DFT results

Formula, Symmetry, Case, Theory, Remark, Result
"Ru(0001), with a quarter layer of O in hcp hollows (2×2)", -, "B atom (in BCl2; bonded to 2 Cl, and to O of the surface) of reacted BCl3 (split into BCl2 (on O and Ru) and Cl (on Ru)), coverage 0.99 per nm²", RPBE ΔSCF on r2SCAN+rVV10 geometries, not checked against measurements; other products may be lower, XPS chemical shift of B 1s vs. B bonded to 3 Cl in BCl3(g) (adsorbate-free surface work function added) -3.44 eV
the reaction Ti(CH3CH(CH3)O)2(NH)* + H* → Ti(CH3CH(CH3)O)(NH)* + CH3CH(CH3)OH* on N/Ti-terminated TiN(100), -, -, harmonic transition-state theory on optB88-vdW//rev-vdW-DF2, "the same calculation in rev-vdW-DF2 missed its lab check on barriers; the saddle is only one stage's, and another may be higher; a lower minimum than the products' lies just after the saddle; DFT didn't follow the whole path", "log10(k_rev/s⁻¹) at 300 °C, per site at unit coverages 11.2"
"hydroxylated m-HfO2(-111), OH_t = 2.3 nm⁻² and OH_br = 2.3 nm⁻² (t = terminal, br = bridging)", -, "reaction O-Hf(C5H5)(NMe2)2* + O3 → O-Hf(NMe2)2(C5H5O3)* (oxidant's insertion; following O-H* + HfCp(NMe2)3 → O-Hf(C5H5)(NMe2)2* + HNMe2; the grafted Hf is bonded to two O of the surface), surface cell area 1.31 nm²", rev-vdW-DF2//r2SCAN+rVV10, not checked against measurements, E_ads before reaction (negative = bound) -0.27 eV; reaction energy relative to the separated reactants -0.97 eV
InGaZnO4, P2/m, "Sn on Ga's site next to Zn on Ga's site, Ga and Zn ordered in rows, charge 0, atom: Sn with 5 O at 1.96 to 2.07 Å, part of the defect", r2SCAN ΔSCF, "such values missed their lab check, which had only other elements", Sn 3d BE shift referenced to the tin-on-gallium defect with charge +1 -0.56 eV; Sn 3d initial-state CLS vs. Sn_Ga (q = +1) -0.56 eV; final-state component of the Sn 3d CLS (vs. Sn_Ga with q = +1) 0.00 eV
aqueous cleavage of the Si-N bond of SiCl(OH)2-NHSiH3 (a cluster model of nitride with leftover Cl) by H3PO4, -, "extra explicit waters: 3, etchant: 1 M, mechanism: associative", ωB97M-V/SMD//B3LYP-D4, this method missed its lab check; ωB97M-V's Si-N barriers are far below those from measured etch rates, "effective activation Gibbs energy at 25 °C (maximum rise above the lowest preceding minimum, reactants included) 38.6 kJ/mol; lg(k/s⁻¹) per bond from Eyring theory at 25 °C and c(etchant) = 1 mol/L 6.0; per-bond log_10(k_TST/L mol⁻¹ s⁻¹) at 25 °C in the dilute limit 6.0"
a-Al2O3 (7.2 OH/nm²), -, "reaction O-H* + MoCl5 → O-MoCl4* + HCl at a full inhibitor layer of ethanethiol (bound by EtSH + OH* → C2H5S* + H2O; 4.5 per nm²), 1.11 nm² surface unit cell", rev-vdW-DF2//r2SCAN+rVV10, not checked against measurements; an unconfirmed saddle; one patch of a glass that a learned potential made; the slab has a lower form, "E_TS relative to the separated reactants 1.09 eV; E_a from the adsorbed state 2.14 eV; ΔE_TS, inhibited minus uninhibited surface, each at its best site 2.11 eV"
hexagonal Re, "P63/mmc, #194", "Si diffusion via vacancies, substitutional on the Re site, paired with V_Re", RPBE on r2SCAN geometries, the same calculation in r2SCAN missed its lab check on differences between solutes, diffusion activation energy at the equilibrium vacancy concentration 4.29 eV; diffusion activation energy at constant vacancy concentration 1.16 eV
gaseous BMe3(OH2)⁺, -, "doublet, cation of: aquatrimethylboron", ωB97X-D3(BJ), -, widest C–B–O angle 111 deg